In experiments on unstrained InSb (zincblende, F-43m), the band gap is 0.17 eV (300 K). HSE06 predicts that zinc-blende InSb (+0.8% biaxial strain in the (110) plane) has a calculated electronic band gap of 0.23 eV. MS2 predicts that HfMnRhGe in No. 216 has an electron effective mass of 2.03 m_0. PBEsol gives Ni7Mg in No. 225 (+1% biaxial strain in the (001) plane) a calculated density of 8.230 g/cc, a ⟨dNN⟩ of 2.485 Å, a minimum distance from Ni to its nearest neighbors of 2.485 Å, a d_max from Ni to its first coordination shell of 2.513 Å and a relative change in the (001) interplanar spacing of -1.249 %. N12 gives SrRhIrGe2 in No. 119 (+1.5% biaxial strain in the (110) plane, other dimensions held) a density of states within about 0.2 eV of the Fermi energy of 0.305 states/eV per atom, a strain energy of 5.607 meV atom⁻¹ and an average in-plane normal stress (+ tensile, − compressive) of 3.423 GPa. r²SCAN gives Cd7HgSe7Te in No. 156 a V/N of 29.8 A^3/atom. PBEsol predicts that Ni3In2Se2 in No. 166 (+1% biaxial strain in the (0001) plane) has a density of states within about 0.2 eV of the Fermi energy of 0.550 states/eV per atom, a strain energy of 1.482 meV atom⁻¹ and an average in-plane normal stress (+ tensile, − compressive) of 1.459 GPa. LDA gives WF4 in No. 139 a C33 of 80.84 GPa, a C44 of 23.74 GPa and a Poisson's ratio (Hill) of 0.260. SevenNet-0 (machine-learned potential) predicts that Zr2Sn in No. 194 has a C44 of 15.31 GPa, a Poisson's ratio (Hill) of 0.415, a longitudinal wave velocity of the polycrystalline aggregate of 4.207 km/s, a S-wave velocity of the polycrystalline material of 1.600 km/s and a Debye temperature from elastic wave velocities of 191.4 K.